ligand redistribution WHF₅(g) + BH₃(g) → WH₂F₄(g) + BH₂F(g); r²SCAN-D4//ωB97X-D3(BJ) (remark: not checked against measurements); 298 K reaction enthalpy: -46.2 kJ mol⁻¹
gas-phase silylation reaction VCl₄ + SiH₄ → V(SiH₃)Cl₃ + HCl; ωB97M-V//ωB97X-D3(BJ) (remark: not checked against measurements); 298 K reaction enthalpy: 92.5 kJ mol⁻¹; reaction free energy ΔG at 100 °C and 1 bar: 84.7 kJ mol⁻¹; reaction free energy ΔG at 200 °C and 1 bar: 82.9 kJ mol⁻¹; reaction free energy ΔG at 300 °C and 1 bar: 80.9 kJ mol⁻¹; reaction free energy ΔG at 400 °C and 1 bar: 78.9 kJ mol⁻¹
the gas-phase ligand exchange IrH(CO)4 + Zn(C2H5)2 → Ir(C2H5)(CO)4 + ZnH(C2H5); r²SCAN-D4//ωB97X-D3(BJ) (remark: not checked against measurements); 298 K reaction enthalpy: 41.3 kJ mol⁻¹
gas-phase proton-transfer reaction AlH(CH₃)₂ + CH₃SH → AlH(CH₃S)(CH₃) + CH₄; ωB97M-V//ωB97X-D3(BJ); 298 K reaction enthalpy: -111.5 kJ mol⁻¹; reaction free energy ΔG at 100 °C and 1 bar: -99.5 kJ mol⁻¹; reaction free energy ΔG at 200 °C and 1 bar: -96.1 kJ mol⁻¹; reaction free energy ΔG at 300 °C and 1 bar: -92.5 kJ mol⁻¹; reaction free energy ΔG at 400 °C and 1 bar: -88.8 kJ mol⁻¹